{"formula": "IrNi2", "sg": "I4/mmm", "xc": "HSE12", "electronic DOS in a window of about ±0.2 eV centered on the Fermi energy [states/eV per atom]": 0.686, "average band velocity magnitude at E_F [10⁵ m/s]": 5.623}
{"formula": "Ag2GeTe3", "sg": "Imm2", "case": "(010) surface, 13.1 Å film", "xc": "PBEsol", "γ_surf [J m-2]": 0.24}
{"formula": "monoclinic Ni2WTiSi2", "sg": "P2_1/m", "case": "Cu-for-Ni substitution (Cu(Ni)) (site 2 of 2), substitution level 1/8", "xc": "HSE06", "electronic DOS in a window of about ±0.4 eV centered on the Fermi energy [states/eV per atom]": 0.394}
{"formula": "cubic AlCo3", "sg": "Fm-3m", "case": "(110)-oriented surface, slab thickness = 5.9 Å", "xc": "WC", "electronic DOS in a window of about ±0.2 eV centered on the Fermi energy [states/eV per atom]": 1.294, "spin polarization near E_F [%]": -65.86, "maximum local spin moment [μ_B]": 1.761}